Calculated properties

wurtzite Al0.75Sc0.25N with B on 8.33% of the cation sites ((0001) film at 0% biaxial strain, one quasi-random Al32Sc12B4N48 cell) was studied in LDA (remark: the same calculation in r2SCAN+rVV10 missed its lab check), where its kt² equals 20.1 %.
wurtzite AlN with 25% Ca and 25% Hf on the cation sublattice (zero pressure, one Al24Ca12Hf12N48 SQS) was studied in r2SCAN+rVV10 (remark: this method missed its lab check), where its kt² equals 26.3 %.